Computed values

Compound  Method  Remark  Result
Rh(001)–Sr-terminated SrHfO<sub>3</sub>(010) interface  r²SCAN+rVV10  this method failed a lab check: a work of adhesion's change between two substrates  work of separation 1.34 J/m2; work of adhesion (lesser of the work of separation and twice the metal surface energy) 1.34 J/m2; equilibrium contact angle 124 degrees
P63/mmc Mo2GaC(0001) on P63/mmc Pm(0001)  r²SCAN+rVV10  -  work of separation 3.59 J/m2; shortest film–substrate distance 2.93 angstrom; contact potential across the interface 1.29 eV
tetragonal LaSF(001)/hexagonal BN(0001) junction  r²SCAN+rVV10  -  work of separation 0.30 J/m2; shortest film–substrate distance 3.43 angstrom; interfacial dipole 0.35 eV
tetragonal TaTe<sub>4</sub>(110)/hexagonal MnAs(10-10) junction  r²SCAN+rVV10  -  work of separation 0.69 J/m2; shortest film–substrate distance 2.65 angstrom; contact potential across the interface -0.96 eV
Amm2 BaTiO3(100) on I4/mmm SrO2(001)  r²SCAN+rVV10  -  work of separation 0.69 J/m2
cubic CeO<sub>2</sub>(110)/trigonal Cs<sub>2</sub>PtC<sub>2</sub>(10-10) junction  r²SCAN+rVV10  -  work of separation 0.54 J/m2; shortest film–substrate distance 2.88 angstrom; interfacial dipole 1.27 eV
trigonal La<sub>2</sub>O<sub>2</sub>Se(0001)/monoclinic As<sub>2</sub>Te<sub>3</sub>(001) junction  r²SCAN+rVV10  -  work of separation 0.43 J/m2; shortest film–substrate distance 2.76 angstrom; interfacial dipole -0.36 eV
C2/c Ta2O5(100) on P63mc AlN(11-20)  r²SCAN+rVV10  -  work of separation 2.76 J/m2; shortest film–substrate distance 1.82 angstrom; interfacial dipole 1.39 eV